DFT results

DFT (r2SCAN) gives sulfur substituting for copper at the Σ5 (310)[001] symmetric tilt grain boundary in θ-CuAl2 (solute replacing Cu at 1.2 Å from the GB plane, coverage of 1 atom per 0.91 nm²) (remark: not checked against measurements; the solute relaxes over 1 Å off that site) a segregation energy from a substitutional site in bulk CuAl2 (negative if bound) of -0.69 eV.